Computed values

Within DFT-r2SCAN, SrAg₉Sn₂ [R-3m, #166] is found to have a calculated energy gap of 0.00 eV.
Within DFT-r2SCAN, Er₂ReB₆ [Pbam, #55] (remark: 4f levels left out) is found to have a calculated energy gap of 0.00 eV.
Within DFT-HSE06, MgCdSe₂ [I-42d, #122] is found to have a calculated energy gap of 2.57 eV.
Ca6RuO8 [Fm-3m] was studied in DFT-HSE06, where its calculated energy gap equals 2.07 eV.